Calculated properties

Task: estimate the r²SCAN+rVV10 result for Ba2 Ce1 Cr1 S6 [P4/mmm].
Answer: spin polarisation near the Fermi level -0.15 % and highest spin moment of any atom 2.784 Bohr magnetons

Task: estimate the PET-OMat-S (machine-learned potential) result for Fe2 Mn1 Ni3 Pd2 [Pmm2] (remark: not the ground state).
Answer: min. optical phonon freq. at Γ (imag. as negative) 98.45 1/cm

Task: estimate the MACE-MPA-0 (machine-learned potential) result for a two-dimensional crystal of Cl2 Co1.
Answer: min. optical phonon freq. at Γ (imag. as negative) 144.7 1/cm

Q: What does r2SCAN give for Cu3NbSe2S2 [Cmm2]?
A: The lattice parameter along the a axis is 7.761 Å, the lattice parameter b is 8.008 Å, the c is 5.570 Å, the density ρ is 4.850 g/cm3, the avg. NN distance rNN is 2.352 Å and the minimum first-shell distance around Se is 2.440 Å.

Q: What does PET-OMAD-S (machine-learned potential) give for Ge2 In1 Sb3 Se4 Te4 [Cm]?
A: The mean atomic volume is 28 Å^3/atom.

Q: What does PBEsol give for Co1 Ni1 Ru1 [P2₁/m] (biaxially strained by +1% in the (100) plane)?
A: The maximum first-shell Co–neighbour separation r_max is 2.581 Å and the strain along the (100) plane normal is -0.663 %.

Q: What does MACE-MPA-0 (machine-learned potential) give for Co1 Ru1 [P3m1] (biaxially strained by -1% in the (0001) plane)?
A: The mean atomic volume is 12 Å^3/atom.

Task: estimate the PBEsol result for hcp Ru [P6₃/mmc] (at a pressure of 2 GPa).
Answer: electronic DOS in a window of about ±0.2 eV centered on the Fermi energy 0.759 states/eV per atom and average vF 7.053 10⁵ m/s

Task: estimate the PBEsol result for ordered Si₁.₅Ge₁.₅N₄ [Pm] (biaxially strained by -2.25% in the (001) plane).
Answer: mean atomic volume 11 Å^3/atom

Task: estimate the PBE+D3(BJ) result for Au1 In1 O6 P2 [C2].
Answer: density ρ 5.300 g/cm3, avg. NN distance rNN 1.664 Å, lattice parameter along the a axis 5.501 Å, lattice parameter b 9.245 Å, c 5.818 Å and cell angle beta (conventional cell) 95.85 degrees

Q: What does PBEsol give for Ir1 Ni5 Pt2 Si8 [Pm] (biaxially strained by -1.2% in the (001) plane)?
A: The electronic DOS in a window of about ±0.4 eV centered on the Fermi energy is 0.260 states/eV per atom, the E_strain is 4.410 meV per atom and the average in-plane stress (σxx + σyy)/2 (tensile > 0) is -4.656 GPa.

Q: What does PET-OMat-S (machine-learned potential) give for C1 Ge3 Si2 Sn2 [Amm2]?
A: The E_f is 0.3 eV atom⁻¹.

Q: What does LDA (VWN) give for ordered MnGa₀.₆Al₀.₄ [C2/m] (NM calculation) (remark: doubtful: it includes the strain energy of another functional's geometry)?
A: The ΔE vs. FM start is 209.0 meV per Mn atom.

Task: estimate the PBE+D3(BJ) result for ordered GaTe₀.₅Se₀.₅ [P3m1] (biaxially strained by +0.8% in the (0001) plane).
Answer: E_strain 0.885 meV per atom and average in-plane stress (σxx + σyy)/2 (tensile > 0) 0.730 GPa

Task: estimate the rSCAN result for B2 RuSi (remark: doubtful: it includes the strain energy of another functional's geometry).
Answer: energy relative to the P213 phase 27.39 meV per atom

Q: What does GFN1-xTB (tight binding) give for ordered Ge₀.₂₅Si₀.₇₅ [Imm2] (biaxially strained by +0.5% in the (010) plane)?
A: The E_strain is 0.605 meV per atom and the average in-plane stress (σxx + σyy)/2 (tensile > 0) is 0.852 GPa.